First-principles data

We ran r2SCAN on InLi$_{2}$ (Cmcm) and found that its wavelength of the reflectance dip is 520 nm and its reflectance at the local minimum of the reflection spectrum is 42 %.
We ran r2SCAN on Ag2InSn2 (P-1) and found that its 5s-projected electron count per Sn site in the occupied bands is 1.6, its centre of gravity of the occupied Sn 5s states with respect to the Fermi energy is -6.92 eV, its 5p-projected electron count per Sn site in the occupied bands is 2.6 and its centre of gravity of the occupied Sn 5p states with respect to the Fermi energy is -3.00 eV.
When Cr$_{4}$FeAgSe$_{8}$ (F-43m) is calculated with r2SCAN, the μ_Ag is -0.06 μB, the μ_Fe is -3.58 μB and the μ_Cr is 2.88 μB.
When CuCaRbCl$_{4}$ (P2$_{1}$/m) is calculated with r2SCAN+rVV10, the conduction-band density-of-states effective mass is 0.45 m0, the effective density of states at the conduction band edge at room temperature is 7.5e+18 cm^-3, the energy difference between the first and second conduction bands is 1.05 eV, the effective mass of a hole (m*$_{h}$) is 4.3 m0, the m*$_{DOS}$,h is 7.0 m0 and the valence-band effective DOS at room temperature is 4.7e+20 cm^-3.
We ran r2SCAN on UAg$_{6}$F$_{12}$ (R-3) and found that its nearest-neighbour bond length d(U–F) is 2.08 Å and its nearest-neighbour bond length d(Ag–F) is 2.23 Å.
When CoIn₅Sm (P4/mmm) is calculated with r2SCAN (remark: 4f levels left out), the calculated bandgap energy is 0.00 eV.
When BaAuGa2Ge (I-4m2) is calculated with r2SCAN, the volume-normalized absorption cross section of a small nanosphere in water (400–700 nm) is 16 μm²/μm³ and the volume-normalized absorption cross section of a small nanosphere in water (700–1350 nm) is 4.8 μm²/μm³.
When AlLiGe (F-43m) is calculated with r2SCAN, the nearest-neighbour bond length d(Al–Ge) is 2.58 Å and the nearest-neighbour bond length d(Li–Ge) is 2.58 Å.